First-principles data

amorphous SiO2 with 4.1 OH/nm², reaction O-[C3H9Si]* + HfCl4 → O-HfCl3* + [C3H9Si]Cl at a full inhibitor layer of (dimethylamino)trimethylsilane (bound by SiMe3(NMe2) + H* → SiC3H9* + C2H7N; 2.8 per nm²), less one molecule per cell,, 1.45 nm² periodic slab, gas held at 10 Pa by transition-state theory on r²SCAN+rVV10 (remark: not checked against measurements; one patch of a glass that a learned potential made; the slab has a lower form; with estimated vibrations) => log10(r_net / s⁻¹) per site at 150 °C, competing reactions neglected -8.1, log10(r_net / s⁻¹) per site at 250 °C, competing reactions neglected -6.7, log10(r_net / s⁻¹) per site at 350 °C, competing reactions neglected -5.7
AlMe3 adsorbed on amorphous Si3N4 with 4.3 NH2 and 4.3 NH per nm², coverage 0.86 per nm², intact by r²SCAN+rVV10 (remark: one small patch, and a learned potential made the glass; the surface is metastable, as it has a lower form) => Bader net charge on the adsorbed molecule or its fragments 0.01 e, ΔE_vac on adsorption 0.94 eV
Si2N2O [Cmc21], O on N's site next to a vacancy of Si, charge -1, atom: N with 1 N at 1.57 Å and 2 Si at 1.74 to 1.80 Å, 1.2 Å from the defect by HSE06 ΔSCF on r²SCAN geometries (remark: such values missed their lab check) => N 1s core-level shift relative to the perfect crystal 0.08 eV
interstitial hydrogen in amorphous indium gallium zinc oxide (In:Ga:Zn = 3:1:2), simulation cell of 168 atoms, sample ID 6 by HISS (remark: a learned potential made the glass; the activation energy is too high, to judge by measurements; the highest saddle's energy is only estimated; corrected for the glass's own relaxation) => activation energy for long-range migration out of the deepest trap site, charge +1 1.25 eV
polar orthorhombic (Pca21) Hf0.5Zr0.5O2 with Cd on 3.12% of the cation sites and compensating vacancies on 1.56% of the O sites, stress-free, one quasi-random Zr16Hf15CdO63 cell, lowest unconstrained path found for polarization reversal in 32 formula units by PBEsol (remark: not checked against measurements) => ΔE_sw (switching barrier) 43.8 meV per formula unit
4H-SiC, nearest-neighbor v_Si–P_Si pair, 4H polytype, charge -2, spin 1/2, on the hexagonal site of Si and the quasi-cubic site of Si, about C1 symmetry, nucleus: Si with 4 C at 1.83 to 1.90 Å, 1.83 Å from the atom with the most spin by HSE06 => local spin population from Voronoi analysis 0.006 electrons, atomic s spin population ρ_s (PAW sphere) -0.004 electrons, site-projected net spin of p character (PAW sphere) -0.008 electrons, d contribution to the site's PAW-sphere spin magnetisation 0.011 electrons
ZrN [Fm-3m], Ru on Zr's site, rich limits set by the pure elements or spontaneous vacancies, ignoring other compounds by optB86b-vdW on r²SCAN geometries (remark: not checked against measurements) => solution energy of Ru under Zr-rich conditions, relative to bulk Ru 4.69 eV, solution energy of Ru under N-rich conditions, relative to bulk Ru 1.88 eV
Ti(HF)(NH)F* on N/Ti-terminated TiN(100) by rev-vdW-DF2 (remark: some starts fell apart, so it may be short-lived) => d(Ti–N) in the adsorbate 1.83 Å, d(N–H) in the adsorbate 1.02 Å
glassy Ga2O3, O atom (bonded to 4 Ga at 1.86 to 2.08 Å), quenched, defect-free, sample ID 4 by r2SCAN (remark: such values missed their lab check; a learned potential made the glass) => ¹⁷O C_Q 4.37 MHz, asymmetry parameter η of the electric field gradient tensor 0.12
alpha-Al2O3, point defect Ca_Al, μ_tot(q = +1) = 2 μB, μ_tot(q = 0) = 1 μB by HSE06 (remark: the carrier changes its orbital on the way; from an extrapolated curve; such barriers missed their lab check, and real ones can be far lower) => classical thermal barrier for hole capture from the 1D configuration-coordinate model, starting charge state 0 0.07 eV, hole capture barrier from Marcus theory (initial charge state 0) 0.09 eV
cyclo[CH(O)CHCHCHCHCH]_ad + O_ad → cyclo[CCHCHCH(O)CHCH]_ad + OH_ad on the (110) surface of Mo by rev-vdW-DF2 (remark: not checked against measurements) => Δ_rE for separately adsorbed species 1.18 eV
ZnGaInO4 [P2/m], point defect Ir_Ga, Ga and Zn ordered in rows, charge +1, spin 1/2, about Cs symmetry, nucleus: Zn with 4 O at 1.95 to 2.05 Å, 3.45 Å from the atom with the most spin, mean of 2 alike by r²SCAN on HSE06 geometries => eQV_zz/h (⁶⁷Zn) 17.0 MHz, local spin population from Voronoi analysis 0.009 electrons
Si2H6 adsorbed on bare Ru(0001), coverage 0.99 per nm², reacted: split into Si2H2 (on Ru) and 4 × H (on Ru), 4 Si-H bonds opened by rev-vdW-DF2 => closest bonding distance of adsorbate Si to surface Ru 2.34 Å
reaction [WO2(C2H3O2)(OH)3]²⁻ + C2H4O2 ⇌ [WO2(C2H3O2)2(OH)2]²⁻ + H2O in aqueous solution, ligand, in any protonation state: acetate by r²SCAN-D4/SMD//B3LYP-D4 with 12 explicit outer waters (remark: not checked against measurements, and ωB97M-V/SMD's mean absolute error on binding constants is 1.8 log units) => logarithm of the equilibrium constant (log_10 K) at 25 °C 4.6
TiO2 with a rutile-type crystal structure, (101) film strained 25% of the way to the lattice of IrO2, space group P21/c, the ideal rutile cell's axes by LDA (remark: the same calculation in PBEsol on the r2SCAN+rVV10 structure missed its lab check) => a-axis high-frequency permittivity ε_∞ 7.49, ε_∞ (E ∥ b) 7.42, high-frequency relative permittivity parallel to the c axis 8.86
Cu [Fm-3m], compressive loading in the [111] direction, uniaxial stress state by RPBE (remark: past the first instability in r2SCAN) => compressive load per unit instantaneous area at 14% axial shortening 23.5 GPa, compressive load per unit instantaneous area at 16% axial shortening 24.1 GPa, compressive load per unit instantaneous area at 18% axial shortening 23.6 GPa, compressive load per unit instantaneous area at 20% axial shortening 22.1 GPa